Simulation summary

compound, space group, method, Re εr at 633 nm wavelength, Im(ε) at 633 nm
Sc6RuCu5, Cmmm, DFT-r2SCAN, 0.59, 11
Ti6C5O, C2/m, DFT-r2SCAN, 8.7, 10
BaMg2Cu, Cmcm, DFT-r2SCAN, -3.5, 18
SrMgAl, C2/m, DFT-r2SCAN, -7.6, 19
MgIrGa4, C2/m, DFT-r2SCAN, 0.47, 24
Sc3Ag2Zn, P4/mmm, DFT-r2SCAN, -2.2, 9.3
Y4Pd2Zn, R-3m, DFT-r2SCAN, -4.1, 7.9
BaY2Rh9, R-3m, DFT-r2SCAN, -14, 30
SrMgIn, P4/nmm, DFT-r2SCAN, -10, 23
AgRh4Te8, F-43m, r2SCAN+rVV10, 6.3, 15
LiTbCu2P2, P-3m1, DFT-r2SCAN, 8.7, 15
Ta5Ga3, I4/mcm, DFT-r2SCAN, 4.4, 18
Rh2SiSb, Pmn21, DFT-r2SCAN, 12, 20
Pt5Ge2, C2/c, DFT-r2SCAN, -4.8, 25
Cu15Si4-type Li15Ge4, -, DFT-r2SCAN, 6.0, 12
Sr2Pt, Pnnm, DFT-r2SCAN, -6.1, 9.7
TaRhPt, Imm2, DFT-r2SCAN, 6.9, 19
MgCoB4, Pbam, DFT-r2SCAN, 12, 15
Ba2Ru2P2N, C2/m, DFT-r2SCAN, 0.91, 12
Sr2Pt4Al3, Cmce, DFT-r2SCAN, -6.0, 13
WFeAl, I4mm, DFT-r2SCAN, 10, 24
Sc4RhZn2Al, R-3m, DFT-r2SCAN, -1.3, 17
Mg4RhPt3, I4/mmm, DFT-r2SCAN, -12, 19
Sr2Mg6Ga3, P-62m, DFT-r2SCAN, -6.1, 14
CaMgPtSn, Cmc21, DFT-r2SCAN, 0.47, 14
ZrTi2Ir2In3, Amm2, DFT-r2SCAN, -2.1, 26
Zr3Pd2Ga4, C2/m, DFT-r2SCAN, 3.4, 18
Mn2FeF8, I-42m, r2SCAN+U, 1.8, 0.66
Tl3AuO6, P-1, DFT-r2SCAN, 9.3, 3.0
Ba3Au2Sn7, Cmmm, DFT-r2SCAN, -6.4, 17
Mn2Co4Zn2C, I4/mmm, DFT-r2SCAN, 1.9, 22
Y3RhIn3Sn2, P-62m, DFT-r2SCAN, 11, 19